r²SCAN+rVV10 gives Pd (111) deposited on PdSi (011) (MnP type) (remark: this method failed its lab check) a work of separation of 3.71 J/m², a work of adhesion (at most twice the metal's surface energy) of 3.71 J/m² and a contact angle of 16 degrees.